Calculated properties

r2SCAN on HSE06 geometries run on ferroelectric orthorhombic hafnium(IV) oxide, F-Ti pair (F_O–Ti_Hf), charge +2, spin 1/2, on the O site with 3 Hf at a mean 2.10 Å, about C1 symmetry, nucleus: Hf with 7 O at 2.02 to 2.33 Å, 2.33 Å from the atom with the most spin (remark: the electron may be partly the host's own) finished: Voronoi spin population of the atom = -0.004 electrons
r2SCAN on HSE06 geometries run on theta-aluminum(III) oxide, Si-H pair (Si_Al–H_i), charge +1, spin 1/2, on the Al site with 4 O at a mean 1.77 Å, about C1 symmetry, nucleus: Si with 4 O at 1.66 to 1.70 Å, part of the defect, 1.92 Å from the atom with the most spin (remark: this charge is never the stable one) finished: Voronoi spin population of the atom = 0.049 electrons
HSE06 run on rutile tin(IV) oxide in No. 136, Os replacing Sn, charge +3, spin 1/2, about D2h symmetry, nucleus: Sn with 6 O at 2.05 to 2.12 Å, 5.87 Å from the atom with the most spin, mean of 4 alike finished: Voronoi spin population of the atom = 0.001 electrons, d-orbital spin population in the atom's PAW sphere = 0.001 electrons
HSE06 run on monoclinic ZrO2 in P21/c, F on O's site next to interstitial F, charge -1, spin 1/2, on the O site with 3 Zr at a mean 2.09 Å, about C1 symmetry, nucleus: F with 3 Zr at 2.24 to 2.52 Å, 1 F at 2.27 Å and 4 O at 2.36 to 2.54 Å, part of the defect, 2.52 Å from the atom with the most spin finished: Voronoi spin population of the atom = 0.018 electrons, l = 1 component of the spin population in the atom's PAW sphere = 0.002 electrons
DD-PBE0 on HSE06 geometries run on hexagonal lanthanum sesquioxide, Ge-vacancy pair (Ge_La–V_O), charge 0, spin 1/2, on the O site with 4 La at a mean 2.39 Å, about Cs symmetry, nucleus: La with 7 O at 2.40 to 2.74 Å, 5.59 Å from the atom with the most spin (remark: this charge is never the stable one) finished: Voronoi spin population of the atom = 0.002 electrons
PBEsol on HSE06 geometries run on zinc-blende Si0.5Ge0.5 in No. 216, interstitial W atom, an ordered alloy, charge +1, spin 1/2, about C3v symmetry, nucleus: Si with 4 Ge at 2.39 to 2.40 Å, 4.62 Å from the atom with the most spin, mean of 3 alike (remark: sensitive to the k-mesh) finished: Voronoi spin population of the atom = 0.004 electrons
PBEsol on HSE06 geometries run on zinc monoxide, Cu-Na pair (Cu_Zn–Na_Zn), charge 0, spin 1, about Cs symmetry, nucleus: Cu with 4 O at 1.84 to 1.93 Å, part of the defect and with the most spin finished: Voronoi spin population of the atom = 0.790 electrons
DD-PBE0 on HSE06 geometries run on 4H-SiC in P63mc, B on C's site next to P on Si's site, 4H polytype, charge +1, spin 1/2, on the quasi-cubic site of C and the quasi-cubic site of Si, about C1 symmetry, nucleus: P with 3 C at 1.82 Å and 1 B at 1.87 Å, part of the defect, 1.87 Å from the atom with the most spin finished: Voronoi spin population of the atom = 0.005 electrons
r2SCAN on HSE06 geometries run on MgO in Fm-3m, Ti on Mg's site, charge +1, spin 1/2, about D4h symmetry, nucleus: Ti with 6 O at 2.01 to 2.09 Å, part of the defect and with the most spin finished: Voronoi spin population of the atom = 0.881 electrons
HSE06 run on HfZrO4 in Pc, N on O's site next to N on O's site, polar orthorhombic phase, Hf and Zr in alternate (001) planes, charge +1, spin 1/2, on the O site with 1 Hf and 2 Zr at a mean 2.11 Å and the O site with 1 Hf and 2 Zr at a mean 2.11 Å, about C1 symmetry, nucleus: Hf with 6 O at 2.05 to 2.23 Å and 2 N at 2.16 to 2.90 Å, 2.16 Å from the atom with the most spin finished: Voronoi spin population of the atom = 0.003 electrons, d-orbital spin population in the atom's PAW sphere = 0.001 electrons
PBEsol on HSE06 geometries run on beta-trisilicon tetranitride, Ir replacing Si, charge 0, spin 1/2, about Cs symmetry, nucleus: Ir with 5 N at 1.86 to 2.49 Å, part of the defect and with the most spin finished: Voronoi spin population of the atom = 0.506 electrons
HSE06 run on HfSiO4 in I41/amd, Si on Hf's site next to Si on Hf's site, charge +1, spin 1/2, about C1 symmetry, nucleus: Si with 4 O at 1.60 to 1.71 Å, part of the defect, 7.07 Å from the atom with the most spin finished: Voronoi spin population of the atom = 0.000 electrons
HSE06 run on α-quartz silicon(IV) oxide in No. 154, Hf-Sn pair (Hf_Si–Sn_Si), charge +1, spin 1/2, about C1 symmetry, nucleus: Sn with 4 O at 1.90 to 2.01 Å, part of the defect, 2.01 Å from the atom with the most spin finished: Voronoi spin population of the atom = -0.008 electrons, atomic s spin population ρs (PAW sphere) = -0.009 electrons, l = 1 component of the spin population in the atom's PAW sphere = -0.013 electrons, d-orbital spin population in the atom's PAW sphere = 0.008 electrons, Nf↑ − Nf↓ in the atom's PAW sphere = 0.004 electrons
HSE06 run on Si2N2O in Cmc21, Ni on Si's site, charge -1, spin 3/2, about C1 symmetry, nucleus: Si with 1 O at 1.63 Å and 3 N at 1.68 to 1.73 Å, 3.0 Å from the atom with the most spin finished: Voronoi spin population of the atom = 0.008 electrons, l = 1 component of the spin population in the atom's PAW sphere = 0.001 electrons, d-orbital spin population in the atom's PAW sphere = 0.004 electrons
r2SCAN on HSE06 geometries run on zinc-blende GaP in F-43m, O on P's site next to Si on Ga's site, charge +1, spin 1/2, about Cs symmetry, nucleus: P with 4 Ga at 2.33 to 2.37 Å, 2.33 Å from the atom with the most spin, mean of 2 alike (remark: this charge is never the stable one) finished: Voronoi spin population of the atom = 0.039 electrons
r2SCAN on HSE06 geometries run on elemental silicon, Ge-Te pair (Ge_Si–Te_Si), charge +1, spin 1/2, about C3v symmetry, nucleus: Si with 4 Si at 2.35 to 2.36 Å, 3.61 Å from the atom with the most spin, mean of 3 alike (remark: probably depends on the cell's size; sensitive to the k-mesh) finished: Voronoi spin population of the atom = 0.008 electrons